We ran rev-vdW-DF2 on gaseous ZnC10H22N4, the monomer of Zn2(C5H11N2)4 (C5H11N2 has SMILES C=C(C)[N-]N(C)C) (from the crystal with space group P21, 2 formula units per primitive cell) and found that its dipole moment is 1.41 D. We ran ωB97X-D3(BJ) on gaseous W(NH2)(OH)Cl4 and found that its dipole moment is 3.44 D. We ran scalar-relativistic r2SCAN on the isolated neutral Kr–Cd diatomic system (lowest electronic state found, positive when Cd carries the partial positive charge) and found that its dipole moment (2.2 Å apart) is -3.63 D, its dipole moment (2.4 Å apart) is -2.95 D, its dipole moment (2.6 Å apart) is -2.30 D, its dipole moment (2.8 Å apart) is -1.72 D, its dipole moment (3 Å apart) is -1.25 D and its dipole moment (3.25 Å apart) is -0.81 D. When the isolated neutral B–Sr diatomic system (lowest electronic state found, positive when Sr carries the partial positive charge) is calculated with scalar-relativistic r2SCAN, the dipole moment (0.125 Å apart) is 0.18 D, the dipole moment (0.15 Å apart) is 0.06 D, the dipole moment (0.2 Å apart) is 0.01 D, the dipole moment (0.25 Å apart) is 0.06 D, the dipole moment (0.3 Å apart) is -0.26 D and the dipole moment (0.35 Å apart) is -0.57 D. We ran ωB97M-V without VV10//ωB97X-D3(BJ) on gaseous RhCl2 (name: rhodium dichloride) and found that its dipole moment is 0.00 D. We ran ωB97X-D3(BJ) on gaseous MoO(NH2)F3 and found that its dipole moment is 4.47 D. We ran scalar-relativistic r2SCAN on an isolated pair of neutral V and Os atoms (lowest electronic state found, positive if the Os end is positive) and found that its dipole moment (0.3 Å apart) is 0.00 D, its dipole moment (0.35 Å apart) is 0.82 D, its dipole moment (0.4 Å apart) is -0.80 D, its dipole moment (0.45 Å apart) is -2.31 D, its dipole moment (0.5 Å apart) is 1.90 D and its dipole moment (0.6 Å apart) is -0.44 D. We ran PBE0-D3(BJ) on gaseous Ag(NEtMe) and found that its dipole moment is 2.58 D, its HOMO energy is -5.12 eV, its calculated HOMO-LUMO gap is 2.81 eV, its zero-point energy is 284.8 kJ/mol, its standard entropy at 298 K is 358 J/(mol K) and its harmonic wavenumber of the strongest infrared band is 2907 cm-1. When gaseous TiCl4(AsH3) is calculated with PBE0-D3(BJ), the dipole moment is 3.54 D, the HOMO energy is -8.19 eV, the calculated HOMO-LUMO gap is 4.68 eV, the zero-point energy is 78.3 kJ/mol, the standard entropy at 298 K is 441 J/(mol K) and the harmonic wavenumber of the strongest infrared band is 476 cm-1. When gaseous Si(NMe2)2(OH)2 is calculated with PBE0-D3(BJ), the dipole moment is 0.34 D, the HOMO energy is -6.15 eV, the calculated HOMO-LUMO gap is 5.83 eV, the zero-point energy is 512.3 kJ/mol, the standard entropy at 298 K is 466 J/(mol K) and the harmonic wavenumber of the strongest infrared band is 2986 cm-1. We ran rev-vdW-DF2 on gaseous In(dmap)2(Me) (from the crystal with space group P-1, 2 formula units per primitive cell, hypothetical packing copied from the Ga analogue) and found that its dipole moment is 1.08 D, its mean In-O bond length is 2.093 Å, its mean In-C bond length is 2.172 Å and its mean In-N bond length is 2.432 Å. We ran ωB97M-V without VV10//ωB97X-D3(BJ) on gaseous Mn(allyl) (name: (allyl)manganese) and found that its dipole moment is 0.52 D. We ran ωB97M-V without VV10//ωB97X-D3(BJ) on gaseous AuMe(PMe3) (name: methyl(trimethylphosphine)gold) and found that its dipole moment is 6.11 D. We ran ωB97M-V without VV10//ωB97X-D3(BJ) on gaseous TaCl4(NEt2) (name: tetrachloro(diethylamido)tantalum) and found that its dipole moment is 4.96 D. We ran ωB97M-V without VV10//ωB97X-D3(BJ) on gaseous Ru(EtCp)(CO)2 (name: dicarbonyl(ethylcyclopentadienyl)ruthenium) and found that its dipole moment is 3.08 D. When gaseous InMe2(NHtBu) is calculated with PBE0-D3(BJ), the dipole moment is 0.34 D, the HOMO energy is -6.07 eV, the calculated HOMO-LUMO gap is 5.54 eV, the zero-point energy is 547.1 kJ/mol, the standard entropy at 298 K is 479 J/(mol K) and the harmonic wavenumber of the strongest infrared band is 1264 cm-1. We ran PBE0-D3(BJ) on gaseous SiH3N(C(CH3)(NCH3))(CH3) and found that its dipole moment is 3.12 D, its HOMO energy is -6.31 eV, its calculated HOMO-LUMO gap is 5.96 eV, its zero-point energy is 412.2 kJ/mol and its standard entropy at 298 K is 409 J/(mol K). We ran ωB97X-D3(BJ) on gaseous Si(NH2)3(cyclo[NCHCHCHCH]) and found that its dipole moment is 2.73 D. We ran PBE0-D3(BJ) on gaseous Te(OH)2 and found that its dipole moment is 0.61 D, its HOMO energy is -6.22 eV, its calculated HOMO-LUMO gap is 4.63 eV, its zero-point energy is 72.4 kJ/mol, its standard entropy at 298 K is 294 J/(mol K) and its harmonic wavenumber of the strongest infrared band is 3872 cm-1. When gaseous C8H5F15Si (SMILES CC[Si](C(F)(F)C(F)(F)F)(C(F)(F)C(F)(F)F)C(F)(F)C(F)(F)F) (from the crystal with space group P212121, 4 formula units per primitive cell) is calculated with rev-vdW-DF2, the dipole moment is 3.01 D and the mean Si-C bond length is 1.933 Å. We ran scalar-relativistic r2SCAN on the isolated neutral H–Se diatomic system (lowest electronic state found, positive when Se carries the partial positive charge) and found that its dipole moment (0.6 Å apart) is -0.88 D, its dipole moment (0.7 Å apart) is -0.90 D, its dipole moment (0.8 Å apart) is -0.87 D, its dipole moment (0.9 Å apart) is -0.81 D, its dipole moment (1 Å apart) is -0.75 D and its dipole moment (1.1 Å apart) is -0.68 D. When the isolated neutral P–Mn diatomic system (lowest electronic state found, positive when Mn carries the partial positive charge) is calculated with scalar-relativistic r2SCAN, the dipole moment (1.1 Å apart) is -1.44 D, the dipole moment (1.2 Å apart) is -0.37 D, the dipole moment (1.3 Å apart) is 0.78 D, the dipole moment (1.4 Å apart) is 0.57 D, the dipole moment (1.5 Å apart) is 1.84 D and the dipole moment (1.6 Å apart) is 2.32 D. When gaseous Co(tmeda)Cl2 (tmeda: tetramethylethylenediamine) is calculated with ωB97X-D3(BJ), the dipole moment is 8.75 D. When the isolated neutral Sc–Ba diatomic system (lowest electronic state found, positive when Ba carries the partial positive charge) is calculated with scalar-relativistic r2SCAN, the dipole moment (2 Å apart) is 2.15 D, the dipole moment (2.2 Å apart) is 3.84 D, the dipole moment (2.4 Å apart) is 3.98 D and the dipole moment (2.6 Å apart) is 4.45 D.